At the HSE06 level, interstitial Al in HfO2 (Pca21) (in the lowest form on its migration path) (remark: not checked against measurements) shows a minimum eigenvalue of the elastic dipole tensor P(q = +1), electron chemical potential at the VBM (positive for a defect that expands the host) of 9.9 eV, an intermediate principal double-force moment of the defect (elastic dipole, positive = expansive), charge +1, Fermi level at the top of the valence band of 12.6 eV and a largest principal value of the elastic dipole tensor in charge state +1 with the Fermi level at the VBM (positive for lattice expansion) of 23.4 eV.
According to B2GP-PLYP-D3(BJ)//ωB97X-D3(BJ), the gas-phase ion-pair formation e⁻ + TaI3 → TaI2⁺ + I⁻ + e⁻ (remark: not checked against measurements; a ground state's spin is unsure) has a thermochemical reaction threshold ΔE(0 K) of 7.79 eV.
According to ωB97M-V//ωB97X-D3(BJ), the gas-phase dissociation Sb(OEt)2⁺ → Sb(OEt) + OEt⁺ (rearranged) (remark: not checked against measurements) has an E$_{diss}$ at 0 K of 2.26 eV.
At the r2SCAN ΔSCF level, an In atom (neighbours O at 2.15, 2.16, 2.20, 2.26 and 2.27 Å; H at 1.78 Å; nearest metal Ga at 3.13 Å; 1.78 Å from the defect) at interstitial H (charge -1; as H on metal; nearest metals In at 1.8 Å, Zn at 1.8 Å, In at 2.8 Å, Zn at 2.8 Å and Zn at 3.0 Å) in amorphous 3:1:2 indium-gallium-zinc oxide (remark: not checked against measurements; a learned potential made the glass; usually not the lowest form at this charge; includes a lasting rearrangement of the glass; without the cell's charged background, about 0.2 eV higher per unit of positive charge) shows an In 3d core-level binding energy shift relative to the In average in the defect-free film of -0.19 eV.